Simulation summary

When one H2O molecule in Sc2O3 (amorphous) (most favorable site in one cell, center to nearest glass atom 1.94 Å before insertion, shortest contact after insertion 1.34 Å for H–O) is calculated with PBE0-D3(BJ) on r²SCAN+rVV10 geometries (remark: not checked against measurements; a learned potential made the glass; for the intact gas, which may also react with the glass), the solution energy (relative to the free gas, negative if bound) is -0.12 eV.

When F trapped at a vacancy of Ru in RuAl (Pm-3m) (F next to 2 Al and 2 Ru, including the vacancy's formation, F taken from F2 gas, removed Ru referred to the pure element) is calculated with PBEsol on rescaled r²SCAN geometries (remark: not checked against measurements), the energy of solution ΔE_sol (ZPE not included) is -0.15 eV and the zero-point-corrected dissolution energy (zero-point term from r²SCAN) is -0.14 eV.

When Ni_Sc in scandium trialuminide (Pm-3m) is calculated with RPBE on r²SCAN geometries (remark: not checked against measurements), the heat of solution of nickel (references: bulk Ni and bulk Sc) is 1.67 eV.

When an Rh atom inserted into amorphous SiO2 (charge -1, Fermi level at the gap centre, ⟨lowest-energy site⟩ averaged over the simulation cells) is calculated with DD-PBE0 on r²SCAN geometries (remark: not checked against measurements; a learned potential made the glass), the solution energy relative to a free Rh atom is 1.95 eV.

We ran r²SCAN on r²SCAN+rVV10 geometries on one H2O molecule in amorphous AlN (at one cell's lowest site, centred 1.83 Å from the nearest atom of the undisturbed glass, closest contact H to N 1.36 Å) (remark: not checked against measurements; a learned potential made the glass; bonds of the glass change; for the intact gas, which may also react with the glass) and found that its solution energy (relative to the free gas, negative if bound) is 3.12 eV.

We ran HSE06 on r²SCAN geometries on an Na atom inserted into amorphous Ga2O3 (charge +1, Fermi level at the gap centre, ⟨lowest-energy site⟩ averaged over the simulation cells) (remark: not checked against measurements; a learned potential made the glass) and found that its solution energy relative to a free Na atom is -4.18 eV.

When one Cl2 molecule in amorphous SiO2 of low density (at one cell's lowest site, centred 3.52 Å from the nearest atom of the undisturbed glass, closest contact Cl to O 2.91 Å) is calculated with PBE0-D3(BJ) on r²SCAN+rVV10 geometries (remark: not checked against measurements; the glass is a bond-switching model), the solution energy (relative to the free gas, negative if bound) is -0.50 eV.

When Ru_Mo in molybdenum mononitride (Pnma) is calculated with PBEsol on r²SCAN geometries (remark: not checked against measurements; the perfect host can distort, which makes this less sure), the heat of solution of ruthenium (references: bulk Ru and bulk Mo) is 1.90 eV.